1. silicon carbide (P3m1), Sb_{Si} (site 2 of 5), on 1 of 20 sublattice sites: DFT (PBEsol) a-axis length 3.109 Å, c-axis lattice parameter 12.70 Å, average bond length at the dopant site (4 nearest neighbors) 2.058 Å, ΔV_atom/V_atom 2.116 %
2. ordered GaSe0.5S0.5 (P-6m2), Cd_{Ga} (next to 1 Ga and 3 S), on 1 of 16 sublattice sites: PBE+D3(BJ) a-axis length 3.729 Å, c-axis lattice parameter 15.39 Å, average bond length at the dopant site (4 nearest neighbors) 2.519 Å, ΔV_atom/V_atom -0.022 %